S_Cu at the Al-terminated θ-CuAl2(001)/O-terminated α-quartz SiO2(0001) coincidence interface, on the most open Cu position, 1 solute per 1.08 nm², 3:5 surface-cell ratio, 15° in-plane rotation, SiO2 under 3.5% and -0.4% strain / r²SCAN (remark: not checked against measurements; an idealized interface, with no sites tried inside the SiO2; the partner has distorted; the solute relaxes over 1 Å off that site) / segregation energy from its most stable form, off the lattice sites beside an empty Cu site, in bulk CuAl2 (negative if bound): -2.39 eV